DFT results

Q: What does r²SCAN+rVV10 give for Na2Si2S5 in No. 63?
A: The shear elastic modulus is 6 GPa and the Young's modulus (Y) is 17 GPa.